Computed values

Formula  Symmetry  Functional  B0 [GPa]
Al2TeSe4  I4/m  PET-OMat-S (machine-learned potential)  17